First-principles data

| compound | symmetry | case | functional | remark | result |
|---|---|---|---|---|---|
| IrRhNi4Al6 | #107 | - | PET-OMat-S (machine-learned potential) | - | volume 12.7 Å³ per atom |
| Y4LuSb5 | #87 | - | mBEEF | - | theoretical band gap 0.00 eV |
| SiS3 | #11 | at a pressure of 1.5 GPa | r2SCAN+rVV10 | - | density of states within about 0.2 eV of the Fermi level 0.231 states/eV per atom |
| Ag2HgSnSe2Te2 | #5 | - | optPBE-vdW | doubtful: the gap is so narrow that the bands may be crossed or inverted | theoretical band gap 0.03 eV |
| HfZr3Se6Te2 | #156 | at a pressure of 1.5 GPa | r2SCAN-L | - | density of states within about 0.4 eV of the Fermi level 0.203 states/eV per atom |
| AgCuHgGeTe4 | #82 | ε_[110] = +0.8%, uniaxial | PBEsol+D3 | - | theoretical band gap 0.00 eV |
| Ti2Ir4Ni2B | #139 | - | MACE-MPA-0 (machine-learned potential) | - | shear modulus (Hill average) 107.3 GPa; Young's modulus (Hill average) 283.5 GPa; elastic constant C11 474.0 GPa; elastic constant C12 174.9 GPa; elastic constant C13 174.4 GPa; elastic constant C33 394.4 GPa |
| C6H8B2Te4 | P-1 | - | HSE06+D3 | - | theoretical band gap 2.38 eV |